Calculated properties

monoclinic F8 Mn1 Ni3 (P2/m, monoclinic) by LDA+U -> mean electron effective mass 2.21 m_e
trigonal Mg1 Se2 Zn1 (P3m1, trigonal) by rSCAN -> mean electron effective mass 0.17 m_e
tetragonal N2 O1 Ti2 (I4/mmm, tetragonal) by DFT (PBEsol) (remark: doubtful) -> mean electron effective mass 0.23 m_e
Ge3Sn2SiN8 (Pm), +2% uniaxial strain along [100] by PBEsol+D3(BJ) -> mean electron effective mass 0.23 m_e
rhombohedral Al7 Te10 (R32, rhombohedral), ε_biax = +1% in the (10-10) plane by PBE+D3(BJ) (remark: doubtful: the k-points may have missed a band edge, or a crossing of bands) -> mean electron effective mass 0.70 m_e
rhombohedral Ge1 Mg2 O6 Si1 (R3, rhombohedral) by PBE+U -> mean electron effective mass 0.40 m_e
K2TeOF4 (Cmcm) by DFT (PBE) -> mean electron effective mass 1.53 m_e
monoclinic Cd2 Mg3 S3 Se3 Zn1 (Cm, monoclinic), +3% uniaxial deformation along [010] by r2SCAN meta-GGA -> mean electron effective mass 0.19 m_e